Compound & Space group & Functional & Result \\
\hline
Co4Cr3Li3O10 & C2 & r2SCAN+U & max. atomic moment 2.61 Bohr magnetons; magnetization 1.35 T; E(lowest non-FM order) − E(FM) 3 meV per magnetic atom \\
CeCu2Si2 & I4/mmm & DFT (PBE) & net spin moment 0.00 μB per atom \\